WPt3 (space group P63/mmc), (0001) surface, 9.2 Å film by HSE06 -> calculated VBM–CBM gap 0.00 eV
BaGa2Se2Te2 (space group No. 66), neutral antisite Te on the Ga sublattice (Te_Ga), 42-atom supercell, referenced to the pure elements by HSE06 (remark: doubtful: it includes the strain energy of another functional's geometry) -> E_form 3.23 eV
SrPb2Te3 (strontium lead telluride) (space group No. 164), (11-20) facet, t_film = 6.9 Å by r²SCAN+rVV10 (remark: doubtful: it includes the strain energy of another functional's geometry) -> surface energy 0.66 J/m^2
NiCu2Sn2Sb2 (nickel copper tin antimonide) (space group No. 8) by PBEsol -> density of states within about 0.4 eV of the Fermi energy 0.417 states/eV per atom
ordered Sn0.5Ge0.25Si0.25(110) surface (space group No. 122), H-passivated thin film, t = 6.4 Å by HISS -> calculated min. direct gap 2.208 eV
Ti3CN2 (space group No. 129) by BEEF-vdW -> density of states within about 0.4 eV of the Fermi energy 0.361 states/eV per atom
Y4Ni2SnGe4 (yttrium nickel tin germanide) (space group No. 2), As dopant on a Ge site (As_Ge) (8-fold site), site fraction 1/12 by HSE06 -> density of states within about 0.4 eV of the Fermi energy 0.318 states/eV per atom
Ti2PBi (space group No. 194) by MS0 -> density of states within about 0.4 eV of the Fermi energy 0.473 states/eV per atom
half-Heusler ZrNiGe (space group F-43m), (110) surface, 10.3 Å film by rVV10 -> work function φ 4.14 eV
Ge2SbTe4(110) surface (space group No. 12), t_film = 3.9 Å by LDA -> work function φ 4.66 eV
La2AlSi (space group Pmc21), Pb substituting for Si, 1 in 8 by PBEsol -> energy of substitution 0.53 eV
Hf4Ni2AsP (space group No. 2) by HSE06 -> mean atomic volume 16.6 Å³/atom
intermetallic Y3Ru2Al9 (space group No. 71), neutral Ru-site vacancy (V_Ru), 28-atom supercell, referenced to the pure elements by HSE06 (remark: doubtful: it includes the strain energy of another functional's geometry) -> E_form 2.66 eV
ordered Ga0.2Al0.8As (space group No. 119) by vdW-DF3-opt2 -> electron band mass 0.12 m0
RbMgBiCl6 (rubidium magnesium bismuth chloride) (space group No. 149), neutral Cl self-interstitial (Cl_i), 27-atom supercell, referenced to the pure elements by r2SCAN -> E_form 1.09 eV
TlCuHfSe3 (thallium copper hafnium selenide) (space group No. 63), Cd dopant on a Tl site (Cd_Tl), doped with 25% cadmium by r2SCAN -> a-axis length 3.836 Å, b-axis lattice constant 14.51 Å, lattice parameter c 10.14 Å, mean distance between the dopant and its 12 nearest neighbours 3.501 Å, per-atom volume change ΔV/V0 -1.651 %
La3V2N6 (space group I4/mmm) by HSEsol -> calculated VBM–CBM gap 0.00 eV
CaY2ZrAs4 (space group P2/m), neutral Ca-on-Zr antisite, 32-atom cell, from the pure elements by PBEsol -> E_form 0.97 eV
AlInB8P6Sb4 (space group Pm) by HSE12s -> threshold energy for strong absorption (10 per micrometer) 3.023 eV, optical reflectance for 589 nm light 30.23 %, n at 589 nm 3.441, Im(ñ) at 589 nm 0.057, n at 193 nm 1.996, Im(ñ) at 193 nm 3.327
Co2Ru4Ge2Si (space group No. 38) by PBEsol -> total magnetic moment per atom 0.47 μ_B/atom
CaAl2Se4 (calcium aluminum selenide) (space group No. 66), neutral antisite Al on the Se sublattice (Al_Se) (site 2 of 2), simulation box of 28 atoms by r2SCAN -> average outward relaxation of the first-neighbor shell around the defect -0.175 Å, largest displacement of a host atom 1.018 Å
Pb4SSe2Te (space group Cmmm), P substituting for Se, 1 in 8 by PBEsol -> energy of substitution 1.76 eV
intermetallic NbFe4Pt5(101) surface (space group No. 123), t_film = 10.8 Å by r2SCAN -> work function φ 4.55 eV
In6GaAlN8 (space group Cm), neutral In vacancy (site 6 of 6), 32-atom cell by HSE06 -> calculated largest spacing between adjacent energy levels near the Fermi level 0.639 eV, calculated E_gap (HOMO-LUMO) 0.639 eV, total magnetic moment per cell 3 μB, largest single-site spin moment (m_max) 0.699 μB
K2PdF4 (space group C2/m), (110) surface, 5.0 Å film by HSE06 -> mean NN distance 2.146 Å, distance between the top and bottom atomic planes of the slab 3.640 Å, shortest interatomic distance 1.962 Å
NbSnTe3Se (space group No. 6) by r²SCAN-L -> density of states within about 0.4 eV of the Fermi energy 0.432 states/eV per atom
In3PAsSb (space group No. 115), neutral P-site vacancy (V_P) (site 1 of 2), 24-atom supercell, referenced to the pure elements by LDA (remark: doubtful: it includes the strain energy of another functional's geometry) -> E_form 1.93 eV
Li2ZnSnS4 (lithium zinc tin sulfide) (space group No. 7), Pb dopant on a Li site (Pb_Li) (site 1 of 2), site fraction 1/8 by LDA (remark: doubtful: the moment doesn't fit the electron count, so bands are partly filled on this k-mesh) -> total magnetic moment per cell 0.854 μB, largest single-site spin moment (m_max) 0.131 μB
Cs2PdH2 (cesium palladium hydride) (space group No. 58), (001) facet, t_film = 13.6 Å by r²SCAN+SOC -> E_vac − E_VBM 2.91 eV
Sn5Se5S(100) surface (space group No. 12), t_film = 6.1 Å by LDA -> work function φ 4.87 eV
BiTeO3I (space group No. 14), neutral O-site vacancy (V_O) (site 1 of 3), simulation box of 24 atoms by HSE06+D3 -> average outward relaxation of the first-neighbor shell around the defect -0.194 Å, largest displacement of a host atom 0.472 Å
CaLaS2 (space group P4/mmm), (110) surface, 14.3 Å film by HSE06 -> work function φ 1.89 eV